First-principles data

tetragonal Cu5 Se1 Zn1 (P4/mmm, No. 123) by r2SCAN+rVV10 => energy of formation -0.02 eV per atom
Nb4W3Al (Pmmm) by MACE-MPA-0 (machine-learned potential) => energy of formation -0.08 eV per atom